We ran HSE06 on Ca2As2O7 (C2) and found that its calculated energy band gap is 5.72 eV.

We ran HSE06 on Ru$_8$HgTl$_7$O$_{28}$ (R$\bar{3}$m) and found that its calculated energy band gap is 0.36 eV.

We ran HSE06 on ZnLuAsO (R$\bar{3}$m) and found that its calculated energy band gap is 1.16 eV.

When Cd$_2$PCl (I$\bar{4}$2d) is calculated with HSE06+D3, the calculated energy band gap is 1.98 eV.

We ran r2SCAN on Ru$_{13}$Ti$_8$Ge$_7$ (P4/nmm) and found that its calculated energy band gap is 0.00 eV.

We ran r2SCAN+rVV10 on Ga$_2$MgLuSrSe$_6$F (P312) and found that its calculated energy band gap is 2.19 eV.

When Sc$_5$Ge$_3$ (P6$_3$/mcm) is calculated with r2SCAN, the calculated energy band gap is 0.00 eV.

We ran r2SCAN on Ru$_2$LiO$_4$ (Pnma) and found that its calculated energy band gap is 0.00 eV.

We ran HSEsol on Mg$_{26}$SiSe$_{27}$ (F$\bar{4}$3m) and found that its calculated energy band gap is 1.53 eV.

When ReTa2IrBi12O28 (P1, No. 1) is calculated with HSE06, the calculated energy band gap is 1.59 eV.

We ran HSE06 on Li$_2$SbF$_5$ (Cm) and found that its calculated energy band gap is 6.55 eV.

We ran HSE06 on AlGaZnGeN$_4$ (I$\bar{4}$) and found that its calculated energy band gap is 3.69 eV.